{"formula": "Ga2O3(010) (β phase, hydroxylated, terminal OH 5.8/nm², bridging OH 5.8/nm²)", "case": "band of the antisymmetric Ga-O stretch of OH bonded to two Ga (mixed with the skeletal bend at OH bonded to two Ga; Ga-O stretch of OH bonded to Ga; 8 modes per cell), cell area 1.4 nm²", "xc": "r2SCAN+rVV10", "remark": "noisy force constants", "Cartesian IFC between the bonded atoms in the bond direction [eV/Å²]": 10.1}